InGaZnO$_{4}$ (amorphous), Zn atom (bonded to 4 O; 3.52 Å from the defect) at an O vacancy (charge +2; the missing O was bonded to 2 In and 2 Zn; nearest metals Zn at 2.2 Å, In at 2.4 Å, In at 2.4 Å, Ga at 3.0 Å and Zn at 3.5 Å); LAK on r2SCAN geometries (remark: such values missed their lab check; a learned potential made the glass; includes a lasting rearrangement of the glass); ⁶⁷Zn quadrupole coupling C_Q (eQV_zz/h) 15.2 MHz
amorphous In-Zn-O with In:Zn = 1:3, Zn atom (neighbours O at 2.04, 2.04, 2.07 and 2.08 Å; H at 1.68 Å; nearest metal Zn at 2.72 Å; 1.68 Å from the defect) at interstitial H (charge -1; as H on metal; nearest metals Zn at 1.7 Å, Zn at 1.7 Å, Zn at 2.6 Å, In at 3.0 Å and Zn at 3.1 Å); LAK on r2SCAN geometries (remark: such values missed their lab check; a learned potential made the glass; usually not the lowest form at this charge; includes a lasting rearrangement of the glass); ⁶⁷Zn quadrupole coupling C_Q (eQV_zz/h) 18.5 MHz; quadrupolar asymmetry 0.53
amorphous Ga-Zn-O with Ga:Zn = 2:1, Zn atom (bonded to 4 O at 1.99 to 2.03 Å), defect-free, quenched sample 2; r2SCAN with semicore states (remark: such values missed their lab check; a learned potential made the glass); ⁶⁷Zn quadrupole coupling C_Q (eQV_zz/h) 9.0 MHz
a-In–Ga–Zn–O with cation ratio In:Ga:Zn = 4:2:3, Zn atom (bonded to 4 O at 1.89 to 2.02 Å), defect-free, quenched sample 6; LAK on r2SCAN geometries (remark: such values missed their lab check; a learned potential made the glass); ⁶⁷Zn quadrupole coupling C_Q (eQV_zz/h) -12.9 MHz
a-In–Ga–Zn–O with cation ratio In:Ga:Zn = 2:1:1, Zn atom (bonded to 5 O; 3.20 Å from the defect) at interstitial H (charge -1; as H on metal; nearest metals Zn at 1.7 Å, Zn at 1.7 Å, In at 2.5 Å, Ga at 3.0 Å and Zn at 3.2 Å); LAK on r2SCAN geometries (remark: such values missed their lab check; a learned potential made the glass; usually not the lowest form at this charge); ⁶⁷Zn quadrupole coupling C_Q (eQV_zz/h) -24.0 MHz
amorphous In-Zn-O with In:Zn = 1:1, Zn atom (bonded to 4 O; 2.32 Å from the defect) at interstitial H (charge +1; as a hydroxyl; nearest metals Zn at 2.3 Å, Zn at 2.5 Å, In at 2.7 Å, Zn at 2.7 Å and In at 2.9 Å); r²SCAN (remark: such values missed their lab check; a learned potential made the glass; includes a lasting rearrangement of the glass); ⁶⁷Zn quadrupole coupling C_Q (eQV_zz/h) 24.4 MHz; quadrupolar asymmetry 0.50
a-In–Ga–Zn–O with cation ratio In:Ga:Zn = 1:1:4, Zn atom (bonded to 5 O; to 4 O without the defect; 3.84 Å from the defect) at an O vacancy (charge 0; the missing O was bonded to 1 In, 1 Ga and 1 Zn; nearest metals Ga at 1.4 Å, Zn at 1.5 Å, In at 2.8 Å, Ga at 3.3 Å and Zn at 3.5 Å); LAK on r2SCAN geometries (remark: such values missed their lab check; a learned potential made the glass); ⁶⁷Zn quadrupole coupling C_Q (eQV_zz/h) 15.6 MHz
a-In–Ga–Zn–O with cation ratio In:Ga:Zn = 5:1:3, Zn atom (bonded to 4 O; 3.10 Å from the defect) at interstitial H (charge -1; as a hydroxyl; nearest metals Zn at 2.4 Å, In at 2.5 Å, In at 2.6 Å, In at 2.9 Å and In at 3.1 Å); r²SCAN (remark: such values missed their lab check; a learned potential made the glass; it may ionize in a larger cell; metals trap two of the electrons, and in HSE06 such forms are almost never as stable as charge +1; includes a lasting rearrangement of the glass); ⁶⁷Zn quadrupole coupling C_Q (eQV_zz/h) -21.1 MHz; quadrupolar asymmetry 0.36